At the r²SCAN level, orthorhombic Pt₂MnMg (space group #65) shows a mean atomic volume of 15.1 A^3/atom.